r2SCAN run on CdZn2WAs4 in I-42m finished: ρ = 6.287 g/cm³, ⟨dNN⟩ = 2.445 angstrom, length of lattice vector a = 5.841 angstrom, cell length c = 11.25 angstrom, average Cd-site bond length (4 nearest neighbors) = 2.672 angstrom
rSCAN run on trigonal La2 O3 Y1 in P-3m1, -1.2% biaxial strain in the (0001) plane finished: average volume per atom = 15.7 Å³/atom
HSE06 run on tetragonal Al2 Ga2 La1 in I4/mmm finished: computed band gap = 0.00 eV
HSEsol+SOC run on Ga5AlN6 in Pmm2 finished: computed band gap = 3.27 eV